Simulation summary

## L12 TiPd3 (Pm-3m)
rSCAN results
bulk modulus B0: 201 GPa